According to OFR2, BiSrF6 in R-3m, no. 166 (8 GPa) has a N(E) within ~0.2 eV of EF of 0.319 states/eV per atom.
At the PET-OMAD-S+D3(BJ) (machine-learned potential) level, CdZn3S3Se in Cm (remark: without LO-TO splitting) shows a maximum zone-center phonon frequency (no LO-TO splitting) of 333 cm-1.
At the RPA@PBEsol level, WMo2Ni2 in I4mm (remark: doubtful: it includes the strain energy of another functional's geometry) shows a heat of formation of 0.02 eV atom⁻¹.
At the DFT-PBEsol level, Zn8S3O2SeTe2 in Pmm2, no. 25 shows a heat of formation of -0.70 eV atom⁻¹.